Q: What does r2SCAN give for a neutral Hf vacancy (site 2 of 2) in monoclinic Hf<sub>2</sub>Ta<sub>3</sub>NbC<sub>6</sub> (#6) (24-atom cell, from the pure elements)?
A: The defect formation energy is 6.2 eV.

Task: estimate the r2SCAN result for a neutral In-on-Ga antisite in InGaAl2N4 (I-4) (40-atom cell).
Answer: average nearest-neighbor outward relaxation at the defect site 0.158 Å and maximum host-atom displacement 0.160 Å